Calculated properties

formula  space group  case  theory  remark  result
ordered Hf0.5Zr0.5O2(001) surface  #4  film thickness 15.6 Å  PET-OMAD-S (machine-learned potential)  -  specific surface energy 2.26 J/m2
As1 Li1 Se2  #12  -  MACE-MPA-0 (machine-learned potential)  -  formation energy from the elements -0.55 eV atom⁻¹
Ge7C  Cm  Al substituting for Ge (site 6 of 7), 3.57% Al  GFN1-xTB (tight binding)  doubtful: this method may have relaxed the cell to another structure than the given one  density of states N(E) averaged over approximately E_F ± 0.4 eV 0.231 states/eV per atom
Pb2SSe  R-3m  (11-20) surface, 8.5 Å film  PBE  -  ionization potential 4.59 eV
Ge2 O6 Sn1  #15  bismuth substituting for tin, 1 out of 4  r²SCAN+rVV10  -  net spin magnetic moment per cell 1 μB; max. atomic spin moment m_s 0.185 μB
CuPt-ordered InAlP2  R3m  (11-20) surface, 6.0 Å film  PBE0@PBE  -  ionization potential 6.24 eV
ordered Mg0.2Zn0.8S(100) surface  #82  film thickness 8.6 Å  PBE  -  electron affinity (EA) 4.22 eV
C2 Si1 V1(11-20) surface  #160  film thickness 9.3 Å  PBEsol  -  density of states N(E) averaged over approximately E_F ± 0.2 eV 0.453 states/eV per atom
Ge1 Si1 W1  #6  neutral silicon vacancy (next to 4 Ge, 1 Si and 5 W), 24-atom simulation cell  PBE  -  density of states N(E) averaged over approximately E_F ± 0.4 eV 0.371 states/eV per atom
B4AlSb2As3  Imm2  -  PET-OMAD-S (machine-learned potential)  -  formation energy from the elements 0.19 eV atom⁻¹
Mo1 Se1 Te1  #156  two-dimensional structure, 1L nanosheet  rev-vdW-DF2  -  orientationally averaged effective hole mass (harmonic average) 0.851 m_0
ordered In0.5GaAl0.5S3  #8  two-dimensional structure, 1L nanosheet  PBE+D3(BJ)  -  mean nearest-neighbour distance 2.315 angstrom; out-of-plane distance between the outermost atoms 5.866 angstrom; cell length a 3.602 angstrom; b-axis length 6.931 angstrom